Computed values

[binary-encounter-Bethe (BEB) theory on Hartree-Fock orbitals with an ωB97M-V threshold] gaseous SnMe(CF3), name: methyl(trifluoromethyl)tin (remark: not checked against measurements): peak total electron-impact ionization cross section = 10.7 Å², electron energy at the peak of the ionization cross section = 85 eV
[binary-encounter-Bethe (BEB) theory on Hartree-Fock orbitals with an ωB97M-V threshold] gaseous TaHCl4, name: tetrachlorohydridotantalum (remark: not checked against measurements; Hartree-Fock's electronic state may differ from DFT's): peak total electron-impact ionization cross section = 15.8 Å², electron energy at the peak of the ionization cross section = 72 eV
[binary-encounter-Bethe (BEB) theory on Hartree-Fock orbitals with an ωB97M-V threshold] gaseous Ir(C4H6), name: (butadiene)iridium (remark: not checked against measurements; Hartree-Fock's electronic state may differ from DFT's): peak total electron-impact ionization cross section = 16.1 Å², electron energy at the peak of the ionization cross section = 71 eV
[binary-encounter-Bethe (BEB) theory on Hartree-Fock orbitals with an ωB97M-V threshold] gaseous BiI3, name: bismuth triiodide (remark: not checked against measurements): peak total electron-impact ionization cross section = 20.3 Å², electron energy at the peak of the ionization cross section = 52 eV
[binary-encounter-Bethe (BEB) theory on Hartree-Fock orbitals with an ωB97M-V threshold] gaseous HfCl2(NMe2), name: dichloro(dimethylamido)hafnium (remark: not checked against measurements; Hartree-Fock's electronic state may differ from DFT's): peak total electron-impact ionization cross section = 17.8 Å², electron energy at the peak of the ionization cross section = 72 eV
[binary-encounter-Bethe (BEB) theory on Hartree-Fock orbitals with an ωB97M-V threshold] gaseous TaCl4(dmae), name: tetrachloro(2-dimethylaminoethoxo)tantalum (remark: not checked against measurements; Hartree-Fock's electronic state may differ from DFT's): peak total electron-impact ionization cross section = 28.5 Å², electron energy at the peak of the ionization cross section = 77 eV
[binary-encounter-Bethe (BEB) theory on Hartree-Fock orbitals with an ωB97M-V threshold] gaseous NMe, name: methylnitrogen (remark: not checked against measurements): peak total electron-impact ionization cross section = 4.55 Å², electron energy at the peak of the ionization cross section = 81 eV
[binary-encounter-Bethe (BEB) theory on Hartree-Fock orbitals with an ωB97M-V threshold] gaseous Rh(MeCp)(C2H4)2, name: bis(ethylene)(methylcyclopentadienyl)rhodium (remark: not checked against measurements; Hartree-Fock's electronic state may differ from DFT's): peak total electron-impact ionization cross section = 29.3 Å², electron energy at the peak of the ionization cross section = 75 eV
[binary-encounter-Bethe (BEB) theory on Hartree-Fock orbitals with an ωB97M-V threshold] gaseous AsFBr2, name: dibromofluoroarsine (remark: not checked against measurements): peak total electron-impact ionization cross section = 11.5 Å², electron energy at the peak of the ionization cross section = 69 eV
[binary-encounter-Bethe (BEB) theory on Hartree-Fock orbitals with an ωB97M-V threshold] gaseous COCl2, name: carbonyl chloride: peak total electron-impact ionization cross section = 8.35 Å²
[binary-encounter-Bethe (BEB) theory on Hartree-Fock orbitals with an ωB97M-V threshold] gaseous MoEtCl, name: chloro(ethyl)molybdenum (remark: not checked against measurements; Hartree-Fock's electronic state may differ from DFT's): peak total electron-impact ionization cross section = 14.1 Å², electron energy at the peak of the ionization cross section = 70 eV
[binary-encounter-Bethe (BEB) theory on Hartree-Fock orbitals with an ωB97M-V threshold] gaseous SiF4, name: silicon tetrafluoride (remark: its ionization threshold is unsure): peak total electron-impact ionization cross section = 5.86 Å²